Computed values

Compound & System & Method & Remark & Result \\
\hline
clean W(100) surface & one impact of a neutral 25 eV He atom, incident along the normal, on a line that passes 0.77 Å from W at the top and 1.23 Å from W 1.5 Å below the top, slab at 0 K, at the moment of the greatest force on the projectile & r²SCAN molecular dynamics & one trajectory, not a mean & force on the projectile 97.4 eV/Å; distance from the projectile to the nearest W atom 1.01 Å; depth of the projectile (below the host's highest atom, negative above it) -0.10 Å; kinetic energy of the projectile 1.52 eV \\
(0001) face of graphite & one impact of a neutral 5 eV Ar atom, incident at 60° from the normal, on a line that passes 1.74 Å from C at the top and 1.03 Å from C at the top, slab at 0 K, at the moment of the greatest force on the projectile & r²SCAN molecular dynamics & one trajectory, not a mean & force on the projectile 3.3 eV/Å; distance from the projectile to the nearest C atom 2.45 Å; depth of the projectile (below the host's highest atom, negative above it) -2.30 Å \\
bare monoclinic HfO2(-111) & one impact of a neutral 15 eV Ar atom, incident along the normal, aimed at a point 0.1 Å from the highest atom, which is O, on a line that passes 0.10 Å from O at the top and 1.82 Å from Hf 0.9 Å below the top, slab at 0 K, at the moment of the greatest force on the projectile & r²SCAN molecular dynamics & one trajectory, not a mean & force on the projectile 17.5 eV/Å; distance from the projectile to the nearest O atom 1.74 Å; depth of the projectile (below the host's highest atom, negative above it) -1.42 Å; kinetic energy of the projectile 5.69 eV \\
clean Pt(111) surface & one impact of a neutral 14.3 eV Xe atom, incident at 45° from the normal, on a line that passes 0.89 Å from Pt at the top and 1.11 Å from Pt at the top, slab at 0 K, at the moment of the greatest force on the projectile & r²SCAN molecular dynamics & one trajectory, not a mean & force on the projectile 28.3 eV/Å; distance from the projectile to the nearest Pt atom 1.95 Å; depth of the projectile (below the host's highest atom, negative above it) -1.78 Å; kinetic energy of the projectile 4.95 eV \\
rearranged form of amorphous SiO2 with F & one impact of a neutral 15 eV Ar atom, incident along the normal, aimed at a point 0.1 Å from the highest Si atom, on a line that passes 0.89 Å from F 0.8 Å above the top and 0.10 Å from Si 0.4 Å below the top, slab at 0 K, at the moment of the greatest force on the projectile & r²SCAN molecular dynamics & one trajectory, not a mean; a learned potential made the glass & force on the projectile 15.1 eV/Å; distance from the projectile to the nearest F atom 1.80 Å; depth of the projectile (below the host's highest atom, negative above it) -2.06 Å \\
MoS2 (monolayer) & one impact of a neutral 25 eV Xe atom, incident along the normal, on a line that passes 1.44 Å from S at the top and 1.89 Å from S at the top, slab at 0 K, at the moment of the greatest force on the projectile & r²SCAN molecular dynamics & one trajectory, not a mean & force on the projectile 15.2 eV/Å; distance from the projectile to the nearest S atom 2.23 Å; depth of the projectile (below the host's highest atom, negative above it) -1.14 Å; kinetic energy of the projectile 12.80 eV \\
Si(100)-(2×1):Br with one Br per dimer Si atom & one impact of a neutral 50 eV Ar atom, incident along the normal, on a line that passes 0.53 Å from Si 2.5 Å below the top and 1.39 Å from Si 3.8 Å below the top, slab at 0 K, at the moment of the greatest force on the projectile & r²SCAN molecular dynamics & one trajectory, not a mean & force on the projectile 70.4 eV/Å; distance from the projectile to the nearest Si atom 1.38 Å; kinetic energy of the projectile 16.21 eV \\